First-principles data

cubic In₂O₃, (v_{In} + Ti_{In}) complex, on the In site with 6 O neighbours at a mean 2.18 Å and the In site with 6 O neighbours at a mean 2.19 Å, net spin 1 μB at charge -1 and 0 μB at charge -2, in a metastable form at charge -1
functional: DD-r2SCAN + one-dimensional multiphonon theory with HSE06 coupling
remark: one charge is never the lowest (negative U); such values missed their lab check badly, and real capture can be far faster
direct multiphonon capture cross-section at 300 K (electron capture at charge -1): 1.7e-17 cm²

hexagonal TaB₂ [P6/mmm], vacancy-mediated migration of Ag, on Ta's site, paired with a vacancy of Ta
functional: optB86b-vdW on r2SCAN geometries
remark: not checked against measurements
solute-vacancy binding energy (positive if they attract): 0.10 eV